Computed values

GGA-PBEsol predicts that B2PAs in R3m has a total (electronic + ionic) dielectric constant of 9.7.
mTASK predicts that AuCl3 (gold trichloride) in P21/c (-0.5% biaxial strain in the (001) plane) has a calculated direct gap Eg,dir of 2.137 eV.
r2SCAN meta-GGA gives hafnium cadmium carbide (Hf4CdC3) in P63/mmc a theoretical density of 11.94 g/cm³, a mean NN distance of 2.365 angstrom, an a of 3.291 angstrom, a lattice constant c of 25.57 angstrom and an average distance from the Hf site to its first coordination shell of 2.300 angstrom.
r2SCAN meta-GGA predicts that TiCo3Al2 intermetallic in P4/mmm (remark: doubtful; without LO-TO splitting) has a top zone-centre optical mode of 384 cm^-1.
vdW-DF-C09 predicts that CoCr2Se4 in C2/m has a calculated energy gap of 0.00 eV.
GGA-PBEsol gives Zn2SiO4 (zinc orthosilicate) in I-42d (-3% uniaxial strain along [001]) a lowest optical phonon frequency at Γ (imaginary shown as negative) of 104.4 cm^-1, a mean high-frequency relative permittivity of 3.489, an isotropically averaged refractive index n(λ → ∞) of 1.868 and a double refraction (ne − no) of -0.040. Measurements on unstrained Zn2SiO4 (willemite, R-3) find a refractive index of 1.691 (at 589 nm) and a size of the birefringence of 0.03 (at 589 nm).
HSE06 hybrid DFT gives Al3InP2SbAs in Cm (+2% biaxial strain in the (100) plane, other dimensions held) a calculated direct gap Eg,dir of 1.415 eV, a direction-averaged hole mass mh (harmonic mean) of 0.242 mₑ, an E(ε) − E(0) of 10.22 meV/atom and an average in-plane normal stress (+ tensile, − compressive) of 3.246 GPa.
DSH gives GaOBr in Pmmn a calculated energy gap of 5.04 eV.